Computed values

[r²SCAN] baddeleyite (zirconium(IV) oxide), gallium-fluorine pair (Ga_Zr–F_i), 0 charge state, on the oxygen site with 3 zirconium neighbors between 2.05 and 2.16 Å (remark: such values missed their lab check, which had only other elements): Zr 3d binding energy shift relative to defect-free bulk in the initial-state approximation (single atom 2.1 Å from the defect centre) = 0.41 eV, Zr 3d binding energy shift relative to defect-free bulk in the initial-state approximation (single atom 2.2 Å from the defect centre) = 0.42 eV, Zr 3d binding energy shift relative to defect-free bulk in the initial-state approximation (single atom 4.0 Å from the defect centre) = 0.11 eV, Zr 3d binding energy shift relative to defect-free bulk in the initial-state approximation (single atom 4.6 Å from the defect centre) = -0.24 eV